Relaxed structures from a DFT study of a free-standing (010) film of 6 cation layers cut from polar orthorhombic (Pca21) Hf0.5Zr0.5O2; polar axis c, Hf and Zr in alternate planes, with 1 HF taken up on each face per 27 Å² cell

They can include metastable forms, forms that only their symmetry keeps from distorting, and reference structures, such as a clean host or a free molecule. Many lattices were held, and may come from another functional. Learned potentials proposed many of the starting structures, and made any amorphous part.

A film (2 F, 2 H, 6 Hf, 24 O and 6 Zr atoms), relaxed in r2SCAN+rVV10:
40
Lattice="5.0614 0 0 -0.0189 5.2481 0 0 0 29.6" pbc="T T F"
H 1.579 2.559 6.992
F 1.424 4.333 6.985
O 1.972 1.906 7.591
O 4.509 0.966 7.658
Hf 1.101 0.245 8.527
Zr 3.702 2.374 8.725
O 4.971 3.882 9.478
O 2.412 4.048 9.567
O 2.441 1.299 9.978
O 4.996 1.354 10.104
Hf 1.198 2.844 10.934
Zr 3.699 5.066 10.936
O 3.076 3.261 11.876
O 0.526 4.55 11.914
O 3.076 0.649 12.676
O 0.587 1.947 12.681
Hf 1.218 0.186 13.639
Zr 3.747 2.452 13.63
O 5.007 3.87 14.59
O 2.465 4.006 14.583
O 5.017 1.247 15.01
O 2.474 1.382 15.017
Hf 1.209 2.811 15.961
Zr 3.738 5.076 15.97
O 3.067 3.273 16.924
O 0.578 4.572 16.918
O 3.086 0.638 17.724
O 0.536 1.927 17.686
Hf 1.208 0.221 18.666
Zr 3.71 2.443 18.664
O 4.987 3.979 19.496
O 2.433 3.925 19.622
O 2.422 1.425 20.032
O 4.982 1.259 20.123
Zr 3.693 5 20.875
Hf 1.093 2.871 21.073
O 4.501 3.592 21.942
O 1.963 4.533 22.008
F 1.442 1.713 22.615
H 1.571 5.185 22.609

A film (2 F, 2 H, 6 Hf, 24 O and 6 Zr atoms), relaxed in r2SCAN+rVV10:
40
Lattice="5.0614 0 0 -0.0189 5.2481 0 0 0 29.7" pbc="T T F"
H 3.192 0.1 7.023
F 3.466 3.629 7.023
O 2.738 0.767 7.563
O 0.212 1.471 7.617
Zr 3.798 2.368 8.495
Hf 1.181 0.251 8.829
O 5.027 3.891 9.514
O 2.468 4.02 9.646
O 2.441 1.386 10.007
O 4.981 1.318 10.145
Hf 1.211 2.83 10.988
Zr 3.712 5.057 10.998
O 3.059 3.28 11.972
O 0.529 4.554 11.961
O 3.066 0.66 12.717
O 0.578 1.94 12.73
Hf 1.226 0.184 13.696
Zr 3.752 2.452 13.69
O 5.017 3.869 14.646
O 2.472 4.013 14.652
O 5.028 1.242 15.07
O 2.482 1.383 15.071
Hf 1.218 2.81 16.022
Zr 3.748 5.075 16.031
O 3.075 3.27 16.986
O 0.584 4.567 16.981
O 0.543 1.923 17.747
O 3.092 0.636 17.783
Hf 1.217 0.218 18.727
Zr 3.718 2.441 18.725
O 4.996 3.976 19.559
O 2.443 3.922 19.685
O 2.432 1.422 20.093
O 4.991 1.256 20.184
Zr 3.703 4.997 20.938
Hf 1.102 2.867 21.134
O 4.513 3.592 22.007
O 1.975 4.527 22.072
F 1.446 1.707 22.677
H 1.581 5.173 22.677

A film (2 F, 2 H, 6 Hf, 24 O and 6 Zr atoms), relaxed in r2SCAN+rVV10:
40
Lattice="5.0614 0 0 -0.0189 5.2481 0 0 0 29.7" pbc="T T F"
H 3.2 0.089 7.013
F 3.463 3.616 7.01
O 2.749 0.756 7.555
O 0.223 1.468 7.608
Zr 3.805 2.361 8.484
Hf 1.19 0.244 8.819
O 5.035 3.885 9.503
O 2.476 4.013 9.638
O 2.449 1.381 9.996
O 4.988 1.31 10.135
Hf 1.218 2.823 10.978
Zr 3.718 5.051 10.989
O 3.063 3.274 11.965
O 0.534 4.546 11.952
O 3.07 0.652 12.707
O 0.581 1.931 12.719
Hf 1.23 0.179 13.687
Zr 3.758 2.448 13.68
O 5.024 3.86 14.638
O 2.476 4.01 14.649
O 5.033 1.236 15.065
O 2.485 1.386 15.053
Hf 1.22 2.803 16.016
Zr 3.748 5.072 16.022
O 3.059 3.276 16.996
O 0.569 4.555 16.984
O 3.069 0.649 17.738
O 0.54 1.921 17.75
Hf 1.224 0.199 18.724
Zr 3.725 2.426 18.713
O 4.975 3.934 19.567
O 2.436 4.005 19.707
O 2.481 1.39 20.064
O 5.04 1.259 20.201
Hf 1.175 2.867 20.884
Zr 3.79 4.984 21.218
O 0.204 4.087 22.095
O 2.73 3.383 22.151
F 3.46 0.992 22.689
H 3.184 2.715 22.69

A film (2 F, 2 H, 6 Hf, 24 O and 6 Zr atoms), relaxed in r2SCAN+rVV10:
40
Lattice="5.0614 0 0 -0.0189 5.2481 0 0 0 29.7" pbc="T T F"
F 4.004 3.555 7.009
H 4.231 0.031 7.073
O 4.634 0.695 7.656
O 2.093 1.568 7.699
Zr 3.676 2.368 8.54
Hf 1.221 0.248 8.86
O 2.481 3.999 9.546
O 5.018 3.859 9.639
O 5.033 1.357 10.053
O 2.491 1.286 10.194
Hf 1.23 2.828 11.002
Zr 3.769 5.046 11.021
O 3.098 3.3 11.963
O 0.605 4.583 11.982
O 0.607 1.947 12.726
O 3.156 0.654 12.786
Hf 1.278 0.198 13.721
Zr 3.79 2.461 13.704
O -0.001 3.886 14.658
O 2.513 4.021 14.67
O 0.01 1.268 15.084
O 2.521 1.403 15.099
Hf 1.257 2.829 16.041
Zr 3.791 5.094 16.045
O 3.118 3.293 17.005
O 0.625 4.591 16.996
O 3.135 0.656 17.799
O 0.586 1.944 17.766
Hf 1.26 0.238 18.744
Zr 3.76 2.46 18.742
O 5.039 3.995 19.575
O 2.484 3.941 19.701
O 2.474 1.44 20.111
O 5.032 1.275 20.2
Zr 3.745 5.016 20.954
Hf 1.143 2.886 21.152
O 4.555 3.611 22.023
O 2.018 4.543 22.091
F 1.474 1.719 22.691
H 1.622 5.194 22.69
